| Compound | Case | Functional | Remark | Result |
|---|---|---|---|---|
| the gas-phase dissociation Mo(NtBu)(NMe2)2 → Mo(NtBu)(NMe2) + NMe2 | - | ωB97M-V//ωB97X-D3(BJ) | not checked against measurements; a ground state's spin is unsure | D_0 3.12 eV |
| monoclinic HfO<sub>2</sub> | missing O atom (v<sub>O</sub>), O site in a shell of 3 Hf, mean radius 2.08 Å, charge states +2 and +1 with net moments of 0 μB and 1 μB respectively | HSE06 | such values missed their lab check | emission bandwidth at 0 K for electron capture by a center of charge +2 0.50 eV |
| clean (0001) surface of cobalt in comparison with amorphous SiO<sub>2</sub> bearing 4.1 OH per square nanometer | initial uptake of MoCl5 after the inhibitor 3-hexyne (100 Pa; a layer with a one-molecule gap in each cell wherever it stays), precursor partial pressure 10 Pa | transition-state theory on rev-vdW-DF2//r²SCAN+rVV10 (no better than guessing on published processes) | this method missed its lab check on sticking probabilities; first steps on ideal surfaces, not a film's selectivity; one patch of a glass that a learned potential made; the slab has a lower form; this approach missed its lab check on selectivity; uptake on Co(0001) may be too high; uptake on SiO2 may be too low | log10 uptake rate on Co(0001) minus log10 uptake rate on SiO<sub>2</sub> at 250 °C 2.0 |
| SiF<sub>2</sub>Cl⁻ formation by electron attachment to gas-phase SiF<sub>2</sub>ClI with loss of a neutral iodine atom | - | r²SCAN-D4//ωB97X-D3(BJ) | not checked against measurements | thermochemical reaction threshold ΔE(0 K) 0.80 eV |